Crystal & Symmetry & System & Theory & Result & observed \\
\hline
PbB2O4 & P2/c & - & r²SCAN & formation enthalpy -2.24 eV atom⁻¹ & PbB2O4 (phase not stated): formation enthalpy = -1556 kJ/mol (298 K) \\
lanthanum monosilicate (La$_2$SiO$_5$) & P2$_1$/c, #14 & - & r²SCAN & volumetric mass density 5.46 g/cc; E$_{compound}$ − E$_{competing}$ phases -35 meV per atom; cohesive energy 6.95 eV atom⁻¹ & - \\
WTeO6 & P21/c & - & r2SCAN+U & average volume per atom 12.1 Å³/atom & - \\
beryllium silicon nitride (BeSiN$_2$) & Pmc2$_1$, #26 & neutral N vacancy & r²SCAN & ΔM$_{tot}$ per vacancy 1 μB & - \\
YMnFeO$_4$ & Pnma, #62 & - & r²SCAN & net magnetization 0.00 Bohr magnetons per atom & - \\
AgCu$_2$O$_4$ (100) & C2/m, #12 & - & r²SCAN & energy of fluorine adsorption with the regularized-restored SCAN (r²SCAN) functional 2.08 eV & - \\
NbGeSb & I4/mmm, #139 & H interstitial defect & r²SCAN & binding energy of a single interstitial H atom -1.17 eV; volume change on inserting one H atom 3.0 Å3; change in total magnetization of the cell upon insertion of one H atom 0.00 μB & - \\
Zr$_2$Mo$_2$C$_3$ & C2/m, #12 & - & r²SCAN & modulus of rigidity 116 GPa; Young's modulus (Y) 295 GPa & - \\
Co$_2$ScAl$_3$O$_8$ & P2$_1$, #4 & - & r2SCAN+U & modulus of rigidity 93 GPa; Young's modulus (Y) 241 GPa & - \\
RbLa$_2$Te$_3$ & P$\bar{3}$m1, #164 & - & r²SCAN & net magnetization 0.00 Bohr magnetons per atom & - \\
Lu$_2$HfS$_5$ & P$\bar{1}$, #2 & - & r2SCAN+D4 & modulus of rigidity 24 GPa; Young's modulus (Y) 58 GPa & - \\
MgB$_{16}$N$_{16}$ & P2/m, #10 & - & r²SCAN & average volume per atom 10.4 Å³/atom & - \\